Calculated properties

At the DFT (r2SCAN) level, a neutral nickel monovacancy in tetragonal NiPd3Be4 in P4/mmm shows a change of the net moment by a vacancy of 0.00 μB.

According to r²SCAN+rVV10, LiSbN2 in I41/amd has a bulk modulus of 143 GPa.

According to DFT (r2SCAN), tetragonal Ba2Sr4Y3W6N18 in I4/mmm has a volume of 14.5 Å³ per atom.

At the DFT (r2SCAN) level, monoclinic Ba2ZnTeF4 in Pm shows an energy of formation of -3.17 eV per atom.

At the DFT (r2SCAN) level, a (001) slab of monoclinic Nb10ZnAl4 in P2/m shows a surface energy of 2.18 J/m².

At the DFT (r2SCAN) level, orthorhombic BaPd5 in Pnma shows a bulk modulus of 84 GPa.

According to DFT (r2SCAN), the (010) surface of TlSbO2 in C2/c has a surface energy of 0.06 J/m².

At the hybrid DFT (HSE06) level, rhombohedral Zn3BeS4 in R3m shows a net moment of 0.00 μB per atom.